Calculated properties

In₂SiO₅ [Pnma, #62] was studied in PBEsol, where its directional harmonic mean hole mass ⟨1/m_h*⟩⁻¹ equals 3.712 m0.
Within r2SCAN+D3(BJ), C₁₂H₁₂P₂S₂ [P1̄, #2] (P = 3 GPa) is found to have a directional harmonic mean hole mass ⟨1/m_h*⟩⁻¹ of 1.332 m0.
Within r2SCAN, RbNaZnSe₂ [C2/c, #15] is found to have a directional harmonic mean hole mass ⟨1/m_h*⟩⁻¹ of 0.795 m0.
Within TASK, YGaN₂ [P3̄m1, #164] is found to have a directional harmonic mean hole mass ⟨1/m_h*⟩⁻¹ of 0.545 m0 and a median photon energy hν for optical transitions of 6.538 eV.
tetragonal CHN was studied in rev-vdW-DF2 (remark: doubtful), where its directional harmonic mean hole mass ⟨1/m_h*⟩⁻¹ equals 2.788 m0.
Within LDA, C₂₀H₁₇N₃O₃ [P1, #1] (P = 4 GPa) (remark: doubtful) is found to have a directional harmonic mean hole mass ⟨1/m_h*⟩⁻¹ of 5.258 m0.
HfTi3O8 [R-3m] was studied in PBEsol, where its directional harmonic mean hole mass ⟨1/m_h*⟩⁻¹ equals 0.636 m0.
Within PBEsol, BaTa₂Se₂S₄ [Cm, #8] is found to have a directional harmonic mean hole mass ⟨1/m_h*⟩⁻¹ of 0.440 m0.
CO₂ [Pnma, #62] (P = 1 GPa) was studied in r2SCAN+D3(BJ), where its directional harmonic mean hole mass ⟨1/m_h*⟩⁻¹ equals 3.372 m0.
Within PBEsol+D3(BJ), C₂₂H₁₅I₂O₆P [P1, #1] (remark: doubtful) is found to have a directional harmonic mean hole mass ⟨1/m_h*⟩⁻¹ of 2.361 m0.
Within PBEsol, Ruddlesden–Popper Sr3Ti2O7 [I4/mmm] (-3% biaxial strain in the (110) plane) is found to have a directional harmonic mean hole mass ⟨1/m_h*⟩⁻¹ of 1.358 m0, an energy difference ΔE with respect to the unstrained lattice of 24.67 meV atom⁻¹ and an average of the two in-plane principal stresses (tension taken as positive) of -10.59 GPa.
AgZnAsO4 [I-4] was studied in OFR2 (remark: doubtful), where its directional harmonic mean hole mass ⟨1/m_h*⟩⁻¹ equals 2.084 m0.
Within r2SCAN+D3(BJ), C₆H₄F₄Br₂N₂ [P1̄, #2] (keeping the C₆H₄F₄I₂N₂ lattice) (remark: doubtful) is found to have a directional harmonic mean hole mass ⟨1/m_h*⟩⁻¹ of 3.054 m0.
Within LDA, C₁₁H₇N [P2₁, #4] (+2.25% (001) biaxial strain) is found to have a directional harmonic mean hole mass ⟨1/m_h*⟩⁻¹ of 2.928 m0.
Within r2SCAN+D3(BJ), C4H15B11Br6Ge [P-1] (remark: doubtful) is found to have a directional harmonic mean hole mass ⟨1/m_h*⟩⁻¹ of 2.342 m0.
Within r2SCAN, InAl₅AsSb₅ [P3m1, #156] (remark: doubtful: the gap is so narrow that the bands may be inverted) is found to have a directional harmonic mean hole mass ⟨1/m_h*⟩⁻¹ of 0.198 m0.
Ag₂ZnSnS₄ [P4̄2c, #112] was studied in r2SCAN, where its directional harmonic mean hole mass ⟨1/m_h*⟩⁻¹ equals 0.354 m0.
Within GLLB-SC, Mo₂O₂ICl₇ [P1, #1] (remark: doubtful) is found to have a directional harmonic mean hole mass ⟨1/m_h*⟩⁻¹ of 3.417 m0.
MgAg₂SiTe₄ [I4̄2m, #121] (uniaxial [110] strain of -1%) was studied in LDA, where its directional harmonic mean hole mass ⟨1/m_h*⟩⁻¹ equals 0.205 m0.
C12H28NiP2Se4 [P21/c] was studied in r2SCAN (remark: doubtful), where its directional harmonic mean hole mass ⟨1/m_h*⟩⁻¹ equals 8.970 m0.
Within AM05, HgMgS2 [R3m] is found to have a directional harmonic mean hole mass ⟨1/m_h*⟩⁻¹ of 0.298 m0, a shear modulus (VRH average) of 16.62 GPa, a Young's modulus (Voigt–Reuss–Hill average) of 45.27 GPa, a stiffness matrix element C11 of 84.71 GPa and a stiffness matrix element C12 of 45.30 GPa.
Within HSE06, ZnGeIn₂O₅ [P3m1, #156] (remark: doubtful) is found to have a directional harmonic mean hole mass ⟨1/m_h*⟩⁻¹ of 1.702 m0.
α-PbO2-type MgH₂ was studied in vdW-DF3-opt2, where its directional harmonic mean hole mass ⟨1/m_h*⟩⁻¹ equals 1.195 m0.
Within PBEsol, tetragonal SnTiO3 [P4mm] is found to have a directional harmonic mean hole mass ⟨1/m_h*⟩⁻¹ of 0.459 m0, a shear modulus (VRH average) of 38.39 GPa, a Young's modulus (Voigt–Reuss–Hill average) of 98.72 GPa, a stiffness matrix element C11 of 198.7 GPa and a stiffness matrix element C12 of 89.75 GPa.